Calculated properties

We ran r²SCAN on the 193Ir Mössbauer parameters of orthorhombic FeRhIrPt (space group Pmmm, #47) and found that its nuclear quadrupole splitting of Ir is -0.95 mm/s, its EFG V_zz (Ir) is -5.83 ×10²¹ V/m² and its iridium electric field gradient (EFG) asymmetry parameter is 0.59. When monoclinic Ag3SnP7 (space group P21/m, #11) is calculated with r2SCAN + SOC (remark: The undoped crystal's own electrons and holes change the coefficient by 10 μV/K or more up to 10¹⁸ per cm³ at 600 K and up to 10¹⁹ at 900 K, and the second set's often at heavier doping and lower temperature too. Those values hang on the gap, and on giving electrons and holes the same relaxation time. r2SCAN usually makes a gap too narrow. HSE06 gives these bands a gap of 1.09 eV), the undoped electrical conductivity over relaxation time along the third principal axis at 300 K is 1.4e-06 ×10¹⁸ per Ω m s. We ran r²SCAN on the 193Ir Mössbauer parameters of tetragonal Sr2Rh4IrSn3 (space group P-4m2, #115) and found that its nuclear quadrupole splitting of Ir is 1.37 mm/s, its EFG V_zz (Ir) is 8.85 ×10²¹ V/m² and its iridium electric field gradient (EFG) asymmetry parameter is 0.00. We ran HSE06 + SOC on holes in Zn3(AsO4)2·4H2O (space group P-1) (remark: The holes are so heavy that they may hop rather than move in bands, which the calculation assumes) and found that its thermopower at 300 K for a doping level of 1e+18 cm⁻³ is 782 uV/K, its thermopower at 300 K for a doping level of 1e+19 cm⁻³ is 584 uV/K, its thermopower at 300 K for a doping level of 1e+20 cm⁻³ is 386 uV/K and its thermopower at 300 K for a doping level of 1e+21 cm⁻³ is 192 uV/K. When triclinic C16H16Cl2N2O3 (space group P-1, #2) is calculated with r2SCAN+rVV10 shifted to the HSE06 gap, the ideal solar cell efficiency η (thickness L = 0.5 μm, direct absorption) is 0.7 %. When cubic ScN(100) on a monoclinic Ga2S3(010) substrate is calculated with r2SCAN+rVV10, the work per unit area to separate the interface into two free surfaces is 0.93 J/m^2 and the interface dipole barrier is -1.32 eV. When orthorhombic Na5CrCl8 (space group Cmmm, #65) is calculated with r2SCAN + SOC, the orbital magnetic moment of chromium with spins along the b axis is -0.015 μ_B and the orbital moment per Cr atom (M ∥ a) is -0.017 μ_B. We ran r²SCAN on Ca2NiC2 (space group C2/c) and found that its universal anisotropy factor A_U is 21. We ran r2SCAN + SOC on monoclinic CsCuVCl6 (space group C2, #5) and found that its magnetic anisotropy constant K is 0.016 MJ/m³ and its magnetocrystalline energy is 0.013 meV per magnetic atom. We ran HSE on H_i in orthorhombic KCuZrSe3 (space group Cmcm, #63) and found that its E(+1/-1) - E_VBM is 0.63 eV and its E_CBM - E(+1/-1) is 0.39 eV. We ran r²SCAN on tetragonal YbNi2Si2 (space group I4/mmm, #139) and found that its a* (CIELAB colour) is 4. When TaN(11-20) (P-62m) on a hexagonal C(0001) substrate is calculated with r2SCAN+rVV10, the work function difference (TaN minus C) is 0.88 eV.